Simulation summary

atomic N adsorbed as a layer on the Si-terminated (021) face of ZrSi<sub>2</sub>, axes c < a < b, 9.8 N atoms/nm²
functional: BEEF-vdW on rescaled rev-vdW-DF2 geometries
remark: the same calculation in rev-vdW-DF2 missed its lab check on pure metals; the layer reconstructs the surface, and other reconstructions may be lower
E<sub>ads</sub> per N atom vs. gas-phase NH<sub>3</sub> − (3/2) H<sub>2</sub>, negative when exothermic: 0.02 eV

a layer of atomic N on the ferromagnetic Co(0001) surface, 4.2 N atoms/nm²
functional: RPBE on rescaled rev-vdW-DF2 geometries
remark: the same calculation in rev-vdW-DF2 missed its lab check on pure metals
E<sub>ads</sub> per N atom vs. gas-phase NH<sub>3</sub> − (3/2) H<sub>2</sub>, negative when exothermic: 0.79 eV

layer of atomic N on the Si-terminated tetragonal WSi2(112) surface, 4.8 N atoms per nm²
functional: BEEF-vdW on rescaled rev-vdW-DF2 geometries
remark: the same calculation in rev-vdW-DF2 missed its lab check on pure metals
E<sub>ads</sub> per N atom vs. gas-phase NH<sub>3</sub> − (3/2) H<sub>2</sub>, negative when exothermic: 0.03 eV